Computed values

Zn at the Σ17 (530)[001] symmetric tilt boundary in bcc Mo, site of lowest segregation energy, one solute atom per 0.87 nm²
functional: r²SCAN
shortest Zn-Mo distance from the solute: 2.50 Å
Bader charge of the Zn solute: -0.34 e
Voronoi volume of the Zn solute: 15.9 Å³